* C12H12Br2Cl2AuN2 (No. 2): HSE06+D3(BJ) formation energy -0.09 eV per atom
* HgTl2PbBr4 (No. 12), (100) biaxial strain, ε = -1.5%: DFT-PBEsol hole eff. mass (directional harmonic avg.) 0.417 mₑ, E(ε) − E(0) 1.201 meV atom⁻¹, ⟨σ∥⟩ (tension positive) -0.384 GPa
* Nb3Cr2 (No. 123), cell parameters taken from W3Cr2: WC DOS within ~0.2 eV of EF 0.842 states/eV per atom
* D019 Ni3In, (0001) biaxial strain, ε = +1.5%: CHGNet 0.3.0 (machine-learned potential) volume per atom 13.2 Å3/atom
* In6AsP5 (P31m), +3% shear strain between [11-20] and [1-100]: r²SCANh calculated band gap 1.36 eV
* CaAs2O4 (No. 139): TASK me* 0.31 mₑ
* V2Se (No. 129), +1.6% axial strain in the [001] direction: TPSS DOS within ~0.2 eV of EF 0.838 states/eV per atom
* Ac2SeH4 (No. 166), cell parameters taken from Ac2SH4: DFT-PBEsol elastic tensor component C33 137.4 GPa, elastic tensor component C44 28.12 GPa, Poisson's ratio νH in the Hill approximation 0.288, polycrystalline longitudinal elastic wave velocity vl 4.060 km/s, polycrystalline transverse sound velocity 2.215 km/s, θD^el 292.3 K
* YAlCu2O2Se2 (No. 99): WC DOS within ~0.2 eV of EF 0.092 states/eV per atom
* MoNi2Zn (No. 123): WC DOS within ~0.2 eV of EF 0.690 states/eV per atom, mean Fermi speed 3.704 10⁵ m/s
* Ta2TiVO8 (No. 65): DFT-PBEsol formation energy -2.79 eV per atom
* PbZn4S4Te (No. 44): hybrid DFT (HSE06) a 3.961 angstrom, unit-cell parameter b 4.058 angstrom, unit cell dimension c 29.91 angstrom, calculated density 5.004 g/cm^3, average nearest-neighbour interatomic distance 2.437 angstrom
* Na2MgCl2Br2 (No. 65): WC calculated minimum vertical band gap 4.619 eV
* Be2SnGePAs3 (No. 1), external pressure of 1 GPa: HLE17 calculated minimum vertical band gap 1.542 eV
* Hf4InGa (No. 12): BLYP (remark: doubtful: the average over energy may be far from the value at the Fermi level itself, and can even change the other way) DOS within ~0.2 eV of EF 0.611 states/eV per atom
* KAsO3 (No. 71): mBEEF (remark: doubtful: it includes the strain energy of another functional's geometry) formation energy -1.62 eV per atom
* Zr2W3TiC6 (No. 99): SG4 DOS within ~0.4 eV of EF 0.374 states/eV per atom
* Mn2NiSn3 (No. 65): hybrid DFT (HSE06) DOS within ~0.2 eV of EF 0.327 states/eV per atom, near-EF spin polarization -4.50 %, maximum local spin moment 4.151 Bohr magnetons
* monoclinic benzene (C6H6): DFT (LDA) me* 1.20 mₑ
* Mn3Si (Fm-3m), +0.5% biaxial strain in the (001) plane: DFT-PBEsol (remark: doubtful) orbital magnetic moment of the most magnetic element 0.012 Bohr magnetons, E(ε) − E(0) 0.429 meV atom⁻¹, ⟨σ∥⟩ (tension positive) 1.464 GPa
* CaSnS2 (R-3m): PET-OMat-S+D3(BJ) (machine-learned potential) volume per atom 23.6 Å3/atom
* Cu2CdSiS2Se2 (No. 5): r²SCAN+D4+SOC hole eff. mass (directional harmonic avg.) 0.424 mₑ
* HfZr5S6 (No. 189): HISS+SOC calculated band gap 0.00 eV
* LiNbO3-type TiFeO3: EV93 maximum local spin moment 3.667 Bohr magnetons; vs experiment: TiFeO3 (ilmenite, R-3): ordered moment 4 μB (for Fe)